When Ga2Mo (301) in Fddd, no. 70 is calculated with r²SCAN+rVV10, the surface energy σ is 1.9 J m⁻².
When AgBO2 (110) in Cc, no. 9 is calculated with DFT (r2SCAN) (remark: may be polar), the surface energy σ is 0.5 J m⁻².
When the (102) surface of CrMnSi2 in P21 is calculated with DFT (r2SCAN), the surface energy σ is 2.0 J m⁻².
We ran DFT (r2SCAN) on the (110) surface of MgNiSnO4 in P4122 and found that its surface energy σ is 1.4 J m⁻².
When Na3AsS4 (110) in I-43m, no. 217 is calculated with r²SCAN+rVV10, the surface energy σ is 0.4 J m⁻².
When YLa3O6 (21-34) in R-3, no. 148 is calculated with DFT (r2SCAN), the surface energy σ is 1.0 J m⁻².
When the (001) surface of PdSeI in P42/mmc is calculated with r²SCAN+rVV10, the surface energy σ is 0.3 J m⁻².
We ran DFT (r2SCAN) on the (11-1) surface of NaGaP in C2/m and found that its surface energy σ is 0.4 J m⁻².